DFT results

A Sr-for-C substitution (SrC) in 3C-silicon carbide was studied in DD-RSH-CAM, where its d_min(Sr–Si), q = +1 equals 2.49 Å and its magnitude of the Sr displacement from its lattice site for defect charge +1 equals 0.88 Å.
A Sr-for-Si substitution (SrSi) in ordered Ge0.25Si0.75 [No. 115] (ordered alloy, host site 2g (neighbors: 2 × Si, 2 × Ge, ⟨d⟩ = 2.38 Å)) was studied in DD-RSH-CAM (remark: this charge state isn't settled), where its d_min(Sr–Si), q = -2 equals 2.89 Å and its magnitude of the Sr displacement from its lattice site for defect charge -2 equals 1.05 Å.